When portlandite Ca(OH)2 is calculated with r²SCAN+rVV10, the D_calc is 2.34 g cm⁻³, the E_compound − E_competing phases is -40 meV/atom and the E_coh is 4.57 eV per atom. In the lab, it shows a density of 2240 kg/m³ (hexagonal, 298 K) and a cohesive energy of 2097.9 kJ/mol (298 K, enthalpy of atomisation at 298.15 K).